Simulation summary

Within HSE06-D3(BJ)//r2SCAN+rVV10, the etch step (*O)SiF3 + CF4(g) → *OCF3 + SiF4(g) (CF4 breaking the last Si-O back bond; once the site has reacted with 1 HF) on a-SiO<sub>2</sub> surface at a coverage of 4.1 F nm⁻² (at the Si that starts bonded to F at 1.56, F at 1.57, F at 1.57 and O at 1.61 Å, whose 1.61 Å bond breaks, 1.45 nm² cell) (remark: not checked against measurements; one patch of a glass that a learned potential made; one site of one small amorphous model; the surface is metastable, as it has a lower form) is found to have a reactant adsorption energy (negative if bound) of -0.11 eV, a ΣE(isolated products) − ΣE(isolated reactants) of 0.13 eV, a reaction energy ΔE<sub>r</sub> (free reactants to adsorbed products, desorption excluded) of -0.17 eV and an E<sub>des</sub> of the gaseous product of 0.30 eV.

F⁻ production by DEA to gas-phase CF<sub>2</sub>CFCF<sub>2</sub> with CF<sub>2</sub>CFCF as the neutral fragment (parent molecule: pentafluoroallyl radical) was studied in CCSD(T)//ωB97X-D3(BJ) (remark: not checked against measurements), where its thermochemical reaction threshold ΔE(0 K) equals 0.93 eV.

Within r2SCAN+rVV10, HNMe2 adsorbed on fluorinated monoclinic ZrO2(-111), with 18.0 F per nm² (coverage 0.75 per nm², intact) (remark: the surface is metastable, as it has a lower form; a bond of the surface opens) is found to have a slab deformation energy of 0.66 eV, an E<sub>def</sub>(adsorbate) of 0.07 eV, an interaction term of the adsorption energy, with adsorbate and surface in their deformed geometries of -2.12 eV and a change in nonlocal dispersion energy on adsorption of -0.35 eV.

gaseous CH2FBr (name: bromofluoromethane) was studied in binary-encounter-Bethe (BEB) theory on Hartree-Fock orbitals with an ωB97M-V threshold (remark: not checked against measurements), where its total electron impact ionisation cross-section at 100 eV equals 6.95 Å², its total electron impact ionisation cross-section at 200 eV equals 5.62 Å², its total electron impact ionisation cross-section at 500 eV equals 3.37 Å² and its total electron impact ionisation cross-section at 1000 eV equals 2.06 Å².

Within ωB97X-D3(BJ), the gas-phase reaction MoOF4 + Si(OSiH3)3 → MoOF3 + SiF(OSiH3)3 (second reactant: a molecular model of an E′ centre, which is a threefold Si with an unpaired electron; surface modeled: silica) is found to have an entropy of reaction at 298 K and 1 bar of 7.8 J/(mol K) and a vibrational zero-point term in Δ<sub>r</sub>H of 1.6 kJ mol⁻¹.

Within rev-vdW-DF2, subsurface N_i beneath Ni/Si-terminated NiSi(111) (axes b < a < c, the most weakly bound atom of an adsorbed layer of 5.2 N atoms/nm² (4 per cell), with the others left on the surface, most stable site up to 2.15 Å deep) (remark: the layer reconstructs the surface, and other reconstructions may be lower) is found to have a lowest of the three vibrational frequencies of N (host atoms fixed) of 499 1/cm, a N local vibrational mode (LVM) frequency, middle of three, host frozen of 548 1/cm and a N vibrational frequency (highest of three modes, frozen lattice) of 799 1/cm.

Cu(110) slab, initially bare, with S surface coverage of 5.6 atoms per square nanometre (0.72 nm² cell) was studied in r2SCAN+rVV10, where its mean net atomic charge (Bader) before modification, surface Cu that gains 2 added S neighbours equals 0.00 e, its avg. Bader partial charge, surface Cu carrying 2 added S, after modification equals 0.30 e, its ⟨d(Cu–Cu)⟩ of the intact back bonds before modification for surface Cu bonded to 2 of the added S atoms equals 2.474 Å and its mean d(Cu–Cu) of intact back bonds, post-modification, surface Cu with 2 added S equals 2.550 Å.

F_O in a-InGaZnO<sub>4</sub> (cooling rate 270 K/ps) (at an O site originally bonded to Ga at 1.88 Å, In at 2.08 Å, Zn at 2.28 Å, In at 2.36 Å) was studied in HSE06 (relaxed in HSE06) (remark: a learned potential made the glass; not checked against measurements; one site in one model; includes a lasting rearrangement of the glass), where its (+1/−1) CTL below the CBM equals -0.43 eV.

Within LDA, a 5-layer stack of WSe2 in AbA BcB CbC AcA CaC stacking (sites lettered from the bottom, anions in capitals) (remark: not checked against measurements) is found to have a separation of the closest atomic planes of layers 1 and 2 (numbered bottom to top) of 3.081 Å, a separation of the closest atomic planes of layers 2 and 3 (numbered bottom to top) of 3.071 Å, a separation of the closest atomic planes of layers 3 and 4 (numbered bottom to top) of 3.091 Å and a separation of the closest atomic planes of layers 4 and 5 (numbered bottom to top) of 3.066 Å.

Within HSE06-D3(BJ)//r2SCAN+rVV10, the reaction H(g) + H* → H2(g) (abstraction by a radical) at a surface P atom on H-covered 2×2 GaP(001) surface (one H on each dimer, 1.18 nm² cell) (remark: not checked against measurements) is found to have an energy change on going from the separated reactants to the separated products of -1.06 eV.

The reaction SiH2(g) + H* → SiH3* (insertion in a surface bond) at a surface Ge atom next to Ge on (2×1) phase of H-covered Si(001) (2.36 nm² cell) was studied in ωB97M-V//r2SCAN+rVV10 (remark: not checked against measurements; a structure isn't fully relaxed), where its energy of the product relative to the separated reactants equals -2.82 eV.

loss of one H from AlH<sub>2</sub>(N(CH<sub>3</sub>)<sub>2</sub>)* to form AlH(N(CH<sub>3</sub>)<sub>2</sub>)* and H* on Al-terminated RuAl(100) was studied in harmonic transition-state theory on rev-vdW-DF2 (remark: this method missed its lab check on barriers), where its log10 k<sub>f</sub>(200 °C) in s⁻¹ equals 4.3, its log10 k<sub>f</sub>(300 °C) in s⁻¹ equals 5.9, its log10 k<sub>f</sub>(400 °C) in s⁻¹ equals 7.0, its log10 k<sub>b</sub> (s⁻¹ per site, unit coverages) at 300 °C equals 10.1 and its log10 of the reaction probability per gas-surface collision at 300 °C equals 0.0.

Within HISS, near-interface oxygen vacancy in a-HfO<sub>2</sub>/a-In<sub>3</sub>GaZn<sub>2</sub>O<sub>8</sub> (0.1 Å into the amorphous HfO2 from interface 1, at a site bonded to 2 Hf + 1 Zn, Fermi level at the VBM of amorphous In3GaZn2O8, against O2 molecules) (remark: one site in one model; not converged with the cell's size; a lower structure may be missing; not checked against measurements) is found to have a formation energy of the +2 charge state of -2.63 eV.

an isolated neutral Ba–Au atom pair (lowest electronic state found, spin-unrestricted) was studied in scalar-relativistic r2SCAN, where its twice the total spin projection (2S_z) at 1.5 Å equals 1, its twice the total spin projection (2S_z) at 1.6 Å equals 1, its twice the total spin projection (2S_z) at 1.8 Å equals 1, its twice the total spin projection (2S_z) at 2 Å equals 1, its twice the total spin projection (2S_z) at 2.2 Å equals 1 and its twice the total spin projection (2S_z) at 2.4 Å equals 1.

Within scalar-relativistic r2SCAN, an isolated neutral Sn–Cs atom pair (lowest electronic state found, relative to the separate atoms) (remark: not checked against measurements) is found to have an interatomic potential energy U(r) at r = 0.35 Å of 9861.3 eV, an interatomic potential energy U(r) at r = 0.4 Å of 6911.7 eV, an interatomic potential energy U(r) at r = 0.45 Å of 4976.3 eV, an interatomic potential energy U(r) at r = 0.5 Å of 3673.6 eV, an interatomic potential energy U(r) at r = 0.6 Å of 2055.5 eV and an interatomic potential energy U(r) at r = 0.7 Å of 1220.4 eV.

the reaction Ti(NH)Cl* → Ti(NH)* + Cl* on N/Ti-terminated TiN(100) was studied in RPBE//rev-vdW-DF2, where its activation energy (E<sub>a</sub>) relative to the adsorbed reactant state equals 1.45 eV.